According to HSE06, a neutral Pd-on-Ga antisite in Pd6CuGa (space group P4/mmm) (32-atom cell) has a density of states within about 0.4 eV of the Fermi level of 0.681 states/eV per atom.
At the PBEsol level, Sn₃Ge₁₁ (space group R3m) shows a density of states within about 0.4 eV of the Fermi level of 0.075 states/eV per atom.
At the PBEsol level, cadmium on the silver site (site 2 of 4) in Ag₉Ga₂Sn (space group P4/mmm) (1 in 18) (remark: doubtful) shows a density of states within about 0.4 eV of the Fermi level of 0.318 states/eV per atom.
At the HISS level, As substituting for Ge (site 3 of 4) in GeSiC (space group P1) (1 in 8) shows a density of states within about 0.4 eV of the Fermi level of 0.049 states/eV per atom.
At the HSE06+D3(BJ) level, germanium on the tellurium site (6-fold site) in Bi2Te3-type In₂Te₃ (1 in 21) shows a density of states within about 0.4 eV of the Fermi level of 0.306 states/eV per atom.
At the mBEEF level, a neutral mercury-on-palladium antisite (next to 6 Hg and 3 La) in LaPdHg (space group P31m) (27-atom cell) shows a density of states within about 0.4 eV of the Fermi level of 0.668 states/eV per atom.
According to vdW-DF3-opt1, a neutral vacant nitrogen site (site 2 of 2) in Zr₈In₂C₃N₃ (space group P3̄m1) (48-atom cell) has a density of states within about 0.4 eV of the Fermi level of 0.342 states/eV per atom.
At the vdW-DF-cx level, V substituting for Nb (site 2 of 2) in NbIr (space group Pmma) (1 in 12) shows a density of states within about 0.4 eV of the Fermi level of 0.878 states/eV per atom.